Simulation summary

compound, space group, system, theory, remark, shortest bond length from Au to its first coordination sphere [angstrom], maximum first-shell bond length around gold [angstrom]
ordered AuIn0.5Al0.5SSe, "C2, #5", "-3% equibiaxial strain in (010), other strain components zero", r2SCAN meta-GGA, doubtful: two programs disagree under PBEsol, 2.292, 2.410
In3AuBa2, "Cm, #8", -, r2SCAN meta-GGA, -, 2.908, 3.859
Au2Ag8InSb, C2/m, -, r2SCAN meta-GGA, -, 2.928, 3.038
AuTlBr4, C2/m, -, r2SCAN+rVV10, -, 2.451, 2.451